| compound | space group | system | method | remark | energy of substitution [eV] |
|---|---|---|---|---|---|
| Ba$_2$HfOS$_3$ | #71 | arsenic-for-sulfur substitution (next to 1 Hf), 1/15 substitution | r²SCAN+rVV10 | doubtful: it includes the strain energy of another functional's geometry | 3.17 |
| wurtzite ZnSe | P63mc | Pb substituting for Zn, 1 in 18 | vdW-DF-cx | doubtful: it includes the strain energy of another functional's geometry | 1.50 |
| Cd3Zn5S5Se3 | Cm | P substituting for Se (next to 2 Cd and 2 Zn), 1 in 6 | DFT (r2SCAN) | - | 2.08 |
| FrCdCl$_3$ | #194 | sulfur-for-chlorine substitution, 1/18 substitution | DFT (r2SCAN) | - | 2.81 |